First-principles data

With r²SCAN, we obtain for ScIrCoAl in I-4m2, no. 119 a lattice constant a of 4.304 Å, a lattice constant c of 6.082 Å, a density of 9.522 g/cm³, a mean distance to the nearest neighbour of 2.635 Å and a mean distance from Al to its 8 nearest neighbours of 2.635 Å.
With HSE, we obtain for CaYCu2Ge2 in P-3m1 a calculated band gap of 0.00 eV.
Calculations on Al2PAs in Pmc2_1, no. 26 (keeping the Al2PSb lattice) with LDA yield a calculated band gap of 1.36 eV.
With RPA@PBEsol, we obtain for kappa-Co3AlC (remark: doubtful: it includes the strain energy of another functional's geometry) a formation energy of -0.11 eV/atom.